compound	symmetry	system	method	result
LiNbO3-type ZnGeO₃	-	T = 300 K	r2SCAN meta-GGA	size of cubic forces relative to harmonic forces in per cent for classical thermal motion 13; percent of heat-carrying phonon scattering due to four-phonon processes 8; coherence contribution to lattice thermal conductivity in percent 5
cubic ZnMo₂O₄	Fd3̄m, #227	-	r2SCAN+U and HSE06	highest polar LO phonon frequency 625 1/cm